DFT results

When rhombohedral perovskite AlBiO₃ is calculated with r2SCAN meta-GGA, the density ρ is 8.49 g/cm^3, the energy relative to the most stable decomposition products is 52 meV/atom and the cohesive energy per atom is 5.13 eV per atom. In the lab, it shows a density of 8.201 g/cm³ (perovskite, from unit-cell volume).
When BaAl(BO3)F2 (space group P-62c) is calculated with r²SCANh (remark: without LO-TO splitting), the highest Γ-point phonon frequency is 1304 cm⁻¹.
We ran r²SCAN, from the Fermi surface on Ca₄In₂N (space group I4₁/amd) and found that its mean intraband plasma frequency is 2.55 eV.
We ran r²SCAN+U on OV (space group Pmmn) and found that its thermal-conductivity-weighted median phonon mean free path Λ_50 at room temperature (Boltzmann transport, r2SCAN with Hubbard U) is 76.1 nm and its 4-phonon to total scattering rate ratio τ_4ph⁻¹/τ_tot⁻¹ for heat-carrying modes (phonon BTE, r2SCAN+U, 300 K) is 6.2 %.
We ran Boltzmann equation in the hybrid HSE06, with S's mass set to 79 on SSe₃Zn₄ (space group P-43m) (temperature: 300, mass of: S, mass: 79.0) and found that its orientationally averaged κ_ph at room temperature from the BTE with HSE06 force constants and an artificial mass for one element is 16.44 W/mK, its maximum directional κ_lat at room temperature from the phonon BTE with HSE06 force constants and an artificial mass for one element is 16.44 W/mK, its phonon thermal conductivity κ_ph in the lowest-κ direction at room temperature, from the Boltzmann equation with the HSE06 hybrid functional and a modified mass for one element is 16.44 W/mK, its phonon thermal conductivity anisotropy (highest/lowest direction) at room temperature from the Boltzmann equation in HSE06, with mass substitution on one element is 1.00, its average isotopically pure lattice thermal conductivity at room temperature (BTE, HSE06, atomic mass of one element changed) is 17.30 W/mK and its average phonon linewidth-to-frequency ratio at room temperature from the HSE06 Boltzmann transport equation with the mass of one element altered is 0.90 %.
When Ge₂STe (space group P2₁/m) is calculated with r2SCAN meta-GGA, the E_form is -0.08 eV per atom.
When δ-NW is calculated with DFT (PBEsol), the rigidity modulus is 177 GPa and the modulus of elasticity is 464 GPa. In the lab, NW (phase not stated) shows a Young's modulus of 390 GPa (single crystal).
When Ga5As3S3 (space group Pmm2) (element: S, hole: whole) is calculated with r²SCAN, with a whole hole, the first inflection point of the S K-edge with a full core hole is 2471.2 eV, the position of the first S K-edge XANES peak (full core hole) is 2471.8 eV, the absorption cross-section at the first S K-edge peak with a full core hole is 0.164 Mb and the photon energy of the most intense S 1s NEXAFS resonance with a full core hole is 2471.8 eV.
When AlCNb₂ MAX phase (space group P6₃/mmc) is calculated with r2SCAN meta-GGA, the B_0 is 186 GPa. Experimentally, AlCNb2 (P63/mmc) has a bulk modulus of 208 GPa (anvil cell compression).
We ran r²SCAN+rVV10 on a (120)-oriented BeO₂Zn surface (space group Pna2₁) and found that its γ_surf is 1.50 J/m^2.
When BiS₆Sb₃ (space group P2₁/m) is calculated with r²SCAN+rVV10, the cell volume per atom is 24.8 Å3/atom.
When rhombohedral LaN₃W is calculated with r²SCAN+rVV10, the lattice thermal conductivity along the most conductive direction at room temperature (BTE, r2SCAN) is 7.73 W/mK.
When O₁₂Y₄Zr₃ (space group P-1) is calculated with r2SCAN meta-GGA, the mean sound velocity (Debye average) is 4.31 km s⁻¹, the maximum sound velocity over all directions is 7.61 km s⁻¹, the speed of the slowest acoustic mode in its slowest direction is 3.22 km s⁻¹, the polycrystalline specific acoustic impedance ρv_L is 38.8 MRayl and the amorphous limit of the lattice thermal conductivity at room temperature from the Cahill model is 1.20 W/mK.
We ran a fit to the RPA's screening (on r²SCAN's bands) on Ca2Sn3O8 (space group C2/m) and found that its reciprocal screening length is 1.39 Å⁻¹.
When K2NaAs (space group P63/mmc) is calculated with PBEsol, with HSE06's band energies, the electron weighted mobility μ_w (mobility × DOS mass^(3/2)) is 32 cm²/Vs and the mobility of electrons along the unique axis c of a uniaxial crystal is 430 cm²/Vs.
When Te₃Zr (space group P2₁/m) is calculated with r²SCAN+rVV10, from the Fermi surface, the mean intraband plasma frequency is 3.33 eV.
When Ta₃Te₂ (space group I4/mmm) (gap: HSE06) is calculated with r²SCAN+rVV10, with independent particles, the thickness giving an optical density (OD) of 3 at a wavelength of 193 nm is 40 nm, the n_film(193 nm) is 1.63 and the extinction coefficient k of the film at 193 nm is 2.69.
When CoGa₈Tb₂ (space group P4/mmm) is calculated with r2SCAN meta-GGA, the E_form is -0.50 eV per atom.
When MnO₆PdSe (space group P-31c) is calculated with r²SCAN+U, the B_0 is 140 GPa.
When NTi₂Zn MAX phase is calculated with phonons alone in r²SCAN, at 300 K, the r2SCAN electron mean free path at room temperature, including any spin-orbit correction is 5.3 nm and the phonon contribution to the electrical resistivity at room temperature is 34.67 uOhm cm.
When Cd4Se3S (space group Pmn21) is calculated with Boltzmann equation in r²SCAN+rVV10, the relative coherence contribution to the lattice thermal conductivity at room temperature (dispersion-corrected r2SCAN) is 3.13 %, the ratio of κ_L in the most conductive direction to that in the least conductive at room temperature (Boltzmann transport, r²SCAN) is 1.10, the lowest directional κ_L at room temperature (r2SCAN, phonon BTE) is 4.46 W/mK, the average frequency-normalised phonon broadening at room temperature from r2SCAN including dispersion interactions is 2.5 % and the average lattice thermal conductivity at room temperature from the Boltzmann transport equation with r2SCAN is 4.61 W/mK.
We ran Boltzmann equation in r²SCAN on BaSiO3 (space group P212121) (temperature: 150) and found that its average lattice thermal conductivity at 150 K from the Boltzmann transport equation with r2SCAN is 1.62 W/mK, its lowest directional κ_L at 150 K (r2SCAN, phonon BTE) is 1.04 W/mK, its ratio of κ_L in the most conductive direction to that in the least conductive at 150 K (Boltzmann transport, r²SCAN) is 2.59, its mean fractional phonon linewidth at T = 150 K from r²SCAN Boltzmann transport calculations is 4.37 % and its ratio of coherence conductivity κ_c to total lattice thermal conductivity κ_L at 150 K (BTE with the r2SCAN functional) is 12.82 %.
When a (110)-oriented Au₄Cs₁₂Rb₃ surface (space group Im-3m) is calculated with r2SCAN meta-GGA, the γ_surf is 0.11 J/m^2.
When Cu₂STe (space group P-4m2) (temperature: 300, mass of: Te, mass: 32.1) is calculated with Boltzmann equation in r²SCAN+rVV10, with Te's mass set to 32.1 (remark: without scattering by electrons; metallic, and in good metals electrons carry most of the heat; the lattice part leaves out scattering by electrons, so may be too high), the κ_l,avg (300 K, BTE, r2SCAN, mass of one element modified) is 6.83 W/mK, the r2SCAN Boltzmann-transport lattice thermal conductivity κ_l along the best-conducting direction at room temperature after mass substitution on one element is 7.91 W/mK, the r2SCAN BTE phonon thermal conductivity κ_ph in the direction of poorest heat conduction at room temperature, with one element assigned a different mass is 6.29 W/mK, the lattice thermal conductivity anisotropy κ_max/κ_min at room temperature with one element's mass changed (BTE, r2SCAN) is 1.26, the direction-averaged κ_L at room temperature without isotope scattering (r2SCAN phonon BTE, modified atomic mass for one element) is 6.91 W/mK and the a-axis lattice thermal conductivity κ_lat at room temperature with mass substitution on one element (r2SCAN, phonon BTE) is 6.29 W/mK.